DFT results

With PET-OMat-S (machine-learned potential), we obtain for ZrSnSe₂S₂ [Cmm2] (m/n superlattice, m = 4, n = 4) a cell volume per atom of 26 Å³ per atom.

Calculations on the rubidium potassium niobium oxide RbKNb₂O₆ [Pma2] (m/n superlattice, m = 2, n = 2) with PBEsol (remark: doubtful: it includes the strain energy of another functional's geometry) yield a ΔE_f of -2.6 eV atom⁻¹.

Calculations on Li₂TaNbN₂Cl₂ [P6̄m2] (m/n superlattice, m = 1, n = 1) with PET-MAD-S 1.6 (machine-learned potential) yield a bulk modulus B_0 of 80 GPa.

With r2SCAN, we obtain for Hf₂SnSiO₈ [I4̄m2] a cell volume per atom of 12 Å³ per atom.

Calculations on Hf₄CN [I4̄m2] with PBEsol yield a computed E_gap of 0.0 eV.

With r2SCAN, we obtain for zinc blende gallium antimonide a cell volume per atom of 29 Å³ per atom.

Calculations on the titanium zirconium nitride TiZrN₂ [P6̄m2] with r2SCAN yield an average DOS within approximately ±0.4 eV of the Fermi level of 0.294 states/eV per atom.

Calculations on a two-dimensional (2D) nanosheet of WSe₂ (tungsten diselenide) (2L, θ = 180°, Se atop Se) with rev-vdW-DF2 yield an a-axis length of 3.299 angstrom, a mean nearest-neighbour distance of 2.542 angstrom, a vertical height h between the lowest and highest atoms of 10.54 angstrom and a center-to-center interlayer distance of 7.171 angstrom.

With PBE, we obtain for Ga₃AlP₂As₂ [Cm] an average electron effective mass of 0.10 m_e.

Calculations on SnPbCSi [Pm] (m/n superlattice, m = 4, n = 4) with PBEsol yield a cell volume per atom of 22 Å³ per atom.

With PET-OMat-S (machine-learned potential), we obtain for CdSnNP [P3m1] a cell volume per atom of 21 Å³ per atom.

Calculations on Cu2ScAlO4 [P-3m1] (1 + 1 superlattice) with LDA yield a hole conductivity effective mass (directional harmonic mean) of 1.095 m_e.

Calculations on the gold lead oxide AuPbO₂ [P6₃/mmc] with rev-vdW-DF2 yield an average DOS within approximately ±0.4 eV of the Fermi level of 0.352 states/eV per atom.

With LAK, we obtain for the Fe-Pt-Ni compound Fe₂PtNi [P4/mmm] a magnetic moment per atom of 1.8 μB/atom.

With RPBE, we obtain for BaSrMnWO6 [R-3m] (2 + 2 superlattice) a largest single-site spin moment (m_max) of 3.839 Bohr magnetons.

As measured, AgGaS2 (I-42d) has a = 5.75, c = 10.29 Å (chalcopyrite, 298 K). Calculations on chalcopyrite silver gallium sulfide [I4̄2d] with PBEsol (remark: doubtful) yield a unit-cell parameter c of 10.57 angstrom.

With HSE06, we obtain for a two-dimensional (2D) nanosheet of CdBr₂ (cadmium bromide) (2L, θ = 180°, Br atop Br) an ionization energy of 8.0 eV.

Calculations on the Fe-Co-Ni-Pt compound Fe₄CoNiPt₂ [Pmmm] (m/n superlattice, m = 2, n = 2) with EAM (force field) yield a cell volume per atom of 12 Å³ per atom.

As measured, LiTaO3 (R3c) has a band gap of 4.8 eV. Calculations on paraelectric lithium tantalate with PBE yield a computed E_gap of 3.3 eV.

With HSEsol, we obtain for the cadmium zinc telluride CdZnTe₂ [P3m1] a computed E_gap of 1.6 eV.

Calculations on a two-dimensional (2D) nanosheet of indium gallium telluride InGaTe₂ (two monolayers stacked with a 180° twist, tellurium above indium) with PBEsol+D3 yield an adhesion energy between the two layers of 0.336 J/m².

With HSE06, we obtain for ScBN₂ [P3m1] a computed E_gap of 3.2 eV.

Calculations on a sheet of HfSTe (two layers, turned 180°, Te over Te) with MS2 yield an average DOS within approximately ±0.2 eV of the Fermi level of 0.210 states/eV per atom.

With PBEsol, we obtain for Ti2Nb2Si3Pd [Pmmm] a ΔE_f of -0.6 eV atom⁻¹.

With PBEsol, we obtain for Pb4S2SeTe [Pm] (remark: doubtful: the cells may differ in a second way, such as a distortion that only some of them made, so their differences needn't come from the stated change) an average electron effective mass of 0.32 m_e.

Calculations on a two-dimensional (2D) nanosheet of GeBiSbS₄ (2L, parallel, top-layer S over bottom-layer Ge) with rev-vdW-DF2 yield an adhesion energy between the two layers of 0.294 J/m².

Calculations on Ga₂NAs [P3m1] with PBEsol yield a cell volume per atom of 17 Å³ per atom.

Calculations on TaNbCN [P3] (m/n superlattice, m = 2, n = 2) with PBEsol yield an average DOS within approximately ±0.4 eV of the Fermi level of 0.326 states/eV per atom.

Calculations on a sheet of BP (two layers, parallel, B over a hollow) with HSE06 yield a computed E_gap of 1.1 eV.

Calculations on Mg3Zn3S2Se4 [Pmn21] (2 + 2 superlattice) with r2SCAN yield a crystal density of 3.865 g/cm^3, a mean nearest-neighbour distance of 2.430 angstrom, an a-axis length of 4.034 angstrom, a b of 8.099 angstrom, a unit-cell parameter c of 17.07 angstrom and a mean interatomic distance between zinc and its 4 nearest neighbouring atoms of 2.429 angstrom.

Calculations on Sc2NbVSi4 [Pm] (2 + 2 superlattice) with PET-OMAD-S (machine-learned potential) yield a cell volume per atom of 16 Å³ per atom.

Calculations on NbMoSe₂S₂ [P6̄m2] (m/n superlattice, m = 4, n = 4) with LDA yield an average DOS within approximately ±0.4 eV of the Fermi level of 0.396 states/eV per atom.